* Ag2Se [No. 62], (010) face, film thickness 4.8 Å: DFT (r2SCAN) average distance from each atom to its closest neighbor 2.515 Å, geometric slab thickness excluding atomic radii 3.967 Å, closest atom–atom distance 2.502 Å
* Y3Au2Ag3 [P31m], neutral C interstitial, 24-atom cell: r2SCAN+SOC near-Fermi-level density of states (DOS, window half-width ≈ 0.4 eV) 0.513 states/eV per atom